The (110) surface of IrRhCoAl3 (P4mm) (6.2 Å film) was studied in LDA (remark: doubtful: it includes the strain energy of another functional's geometry), where its surface energy equals 2.58 J/m2.

Within r2SCAN, damiaoite (PtIn₂) is found to have a lattice constant a of 6.409 Å, a density of 10.72 g/cm³, a mean distance to the nearest neighbour of 2.775 Å and a mean distance from In to its 4 nearest neighbours of 2.775 Å. Experiment gives it a = 6.36 Å (CaF2 type) and a density of 10.94 g/cm³ (damiaoite, given as specific gravity).